DFT (PBEsol) gives Cl₆MnSn (P312, #149) (remark: not the ground state; doubtful) a hole mass (harmonic mean over directions) of 0.945 m_e.
r²SCAN+D3(BJ)-ATM predicts that O₄Sn₂Zr (P4₂/mbc, #135) (remark: doubtful) has a hole mass (harmonic mean over directions) of 1.572 m_e.
r2SCAN meta-GGA gives Cs₂F₆Pd (Fm-3m, #225) (remark: doubtful) a hole mass (harmonic mean over directions) of 5.687 m_e.
DFT (PBEsol) gives CdS (R3m) (+3% uniaxial strain along [1-100]) a hole mass (harmonic mean over directions) of 0.310 m_e, an energy relative to the unstrained cell of 3.298 meV/atom and a uniaxial stress, positive in tension of 1.550 GPa. As measured, unstrained CdS (P63mc) has a hole mass of 0.8 m_e (density-of-states).
WC predicts that Cl₅RbZn₂ (C2, #5) (remark: doubtful) has a hole mass (harmonic mean over directions) of 2.977 m_e.
r²SCAN+D4 gives C₂H₉N₄O₄P (Cc, #9) (remark: doubtful) a hole mass (harmonic mean over directions) of 5.347 m_e.
DFT (PBEsol) predicts that S₅SeSnZn₅ (Pm, #6) (remark: doubtful) has a hole mass (harmonic mean over directions) of 0.648 m_e.
LMBJ gives HfPt₂S₆ (C2/m, #12) a hole mass (harmonic mean over directions) of 0.958 m_e.
rVV10 gives C₆H₁₆B₂Cl₄N₂ (P-1, #2) (+1.5% biaxial strain in the (001) plane) (remark: doubtful) a hole mass (harmonic mean over directions) of 3.611 m_e.
WC gives zinc-blende magnesium selenide (+2.25% shear strain between [001] and [110]) a hole mass (harmonic mean over directions) of 0.523 m_e.
DFT-LDA predicts that Al₅GaP₄Sb₂ (Cm, #8) (on the lattice of GaAl5P4As2) has a hole mass (harmonic mean over directions) of 0.310 m_e.
r2SCAN meta-GGA gives monoclinic Y2O3 (C2/m) (at 20 GPa) a hole mass (harmonic mean over directions) of 1.997 m_e and a median energy of the optical transitions of 10.21 eV.